ScSb2Te2 in R-3m, hydrogen at an interstitial site by r2SCAN+rVV10 => binding energy of one added H atom -0.50 eV, volume that one added H atom takes up 17.2 Å³, change of the cell's net moment with one H atom added 0.00 μB
CuPdY3 in R3, hydrogen at an interstitial site by r2SCAN (remark: in a cell of 15 atoms) => binding energy of one added H atom 1.12 eV, volume that one added H atom takes up -0.3 Å³
Os5W2SiB2 in P4/mbm, hydrogen at an interstitial site by r2SCAN => binding energy of one added H atom -0.77 eV, volume that one added H atom takes up 3.1 Å³, change of the cell's net moment with one H atom added 0.00 μB
MoVTiN3 in P-6, hydrogen at an interstitial site by r2SCAN => binding energy of one added H atom -0.84 eV, volume that one added H atom takes up 2.1 Å³, change of the cell's net moment with one H atom added 0.00 μB